First-principles data

LaTlS2 (R-3m), P2/m order with 50% unlike pairs / DFT-HSE06 / calculated energy band gap: 2.69 eV
trigonal AgLaPt₂Al₂ (P-3m1), at the lattice parameters of MgLaPt₂Al₂ / DFT-HSE06 / calculated energy band gap: 0.00 eV
SC16 gallium monoarsenide (Pa-3), +2% uniaxial deformation along [110], cell otherwise fixed / DFT-HSE06 / calculated energy band gap: 0.00 eV; vs experiment: unstrained GaAs (phase not stated): band gap 1.43 eV (near room temperature)
triclinic La₄CoNi₃O₁₀ (P-1) / DFT-HSE06 / calculated energy band gap: 2.81 eV
tetragonal Mg₄In₃Sn (P4/mmm) / LDA (VWN) / calculated energy band gap: 0.00 eV
tetragonal dinickel germanide (P4/nmm) / MS0 / calculated energy band gap: 0.00 eV
orthorhombic AuNi₂Sn₂ (Pmma) / DFT-r2SCAN / calculated energy band gap: 0.00 eV
tetragonal WRhNi₂ (I4/mmm) / DFT-HSE06 / calculated energy band gap: 0.00 eV
orthorhombic PuSn₂ (Cmmm) / DFT-HSE06 (remark: doubtful: it relaxed to a cell whose proportions differ from the given one's by over 8%) / calculated energy band gap: 0.00 eV
monoclinic Na₂BaSrB₂O₆ (Cm), (100)-plane biaxial strain: +2% / DFT-PBEsol / calculated energy band gap: 3.63 eV
monoclinic Cr₂Ir (C2/m) / v2-sregTM / calculated energy band gap: 0.00 eV
trigonal Nb₃TeS₅ (P31m) / r2SCAN+D3(BJ) / calculated energy band gap: 0.00 eV
Rb2PuO2Cl4 (C2/m), +1.6% biaxial strain in the (001) plane / DFT-HSE06 / calculated energy band gap: 2.87 eV
orthorhombic Ti₄Ir₂Si₃Ge (Immm) / HSE12+SOC / calculated energy band gap: 0.00 eV
TiNb3Se8 (P-3m1) / HSE06+D3(BJ) / calculated energy band gap: 0.00 eV
monoclinic stannous sulfide (P2₁/m), at the lattice parameters of SnSe / DFT-HSE06 / calculated energy band gap: 1.47 eV; vs experiment: unstrained SnS (Pnma): band gap 1.08 eV (300 K, optical absorption)